Computed values

According to r²SCAN, a Zn atom (bonded to 4 O; 2.85 Å from the defect) at an O vacancy (charge 0; the missing O was bonded to 2 In and 1 Zn; nearest metals Zn at 1.7 Å, In at 1.9 Å, In at 2.4 Å, Zn at 2.9 Å and Zn at 3.1 Å) in InGaZnO₄ quenched into the amorphous state at 270 K ps⁻¹ (remark: not checked against measurements; a learned potential made the glass; with the core hole its sign may differ) has a Zn 1s binding energy shift in the initial-state approximation, relative to the Zn mean in the pristine film of 0.28 eV and an initial-state contribution to the Zn 1s binding energy shift, referenced to the same atom with no defect present of 0.19 eV.